According to r²SCAN+rVV10, Al2Se3 (Cc) has an energy spacing of the two uppermost valence bands of 0.16 eV. At the r2SCAN level, Cu1 Ga1 Ni1 Sr1 (R3m, rhombohedral) (remark: metallic, and in good metals electrons carry most of the heat) shows an electronic part of the thermal conductivity at 300 K derived from the electrical resistivity via the W–F law of 64 W/m-K, a B/G of 2.24, a P-wave velocity V_P of 4.29 km/s, a v_t of 2.27 km/s, a mean sound velocity v_m of 2.54 km/s, a Debye temperature (Θ_D) of 278 K and a minimum lattice thermal conductivity of 0.67 W/m-K. According to r²SCAN+U shifted to the HSE06 gap, reppiaite (Mn5V2O8(OH)4) has a principal refractive index at 589 nm approximately along b* of 2.12, a refractive index at 589 nm at 35° to the c axis of 2.15 and a 589 nm refractive index along an indicatrix axis inclined at 27° to a of 2.16. At the r2SCAN level, Ga1 Zn1 Zr2 (P21/m, monoclinic) shows a formation enthalpy of -0.48 eV/atom. At the r2SCAN level, Co2 Mo1 Nb3 (Fmm2, orthorhombic) shows a spectral width of the indefinite-permittivity range of 0.00 eV and an average imaginary part of the interband relative permittivity (800–2500 nm) of 62. According to r²SCAN+U, Li2 Mn1 O8 Ra1 V2 (P-3, trigonal) has an in-plane electron effective mass m*_ab of 8.9 mₑ and a c-axis electron effective mass of 20 mₑ. According to r2SCAN, Ca1 Ni1 Sn1 (C2/m, monoclinic) has a real dielectric function ε_1(633 nm) of -2.2 and an imaginary dielectric function ε_2(633 nm) of 13. According to r2SCAN, F5 Sr1 Tl1 (C2/c, monoclinic) has a 6s orbital population per Tl atom (occupied states) of 0.6, a band center ε_6s − E_VBM of occupied Tl states of -4.54 eV, a 6p orbital population per Tl atom (occupied states) of 0.5, a band center ε_6p − E_VBM of occupied Tl states of -2.27 eV, a 2p orbital population per F atom (occupied states) of 5.7 and a band center ε_2p − E_VBM of occupied F states of -1.32 eV.